SnSe(100) [Pnma]/tetragonal AlInP2(100) [zincblende (110)] interface by r2SCAN+rVV10 => W_sep 0.41 J m-2, closest atomic contact across the interface 2.76 Å, potential step due to the interface dipole -0.50 eV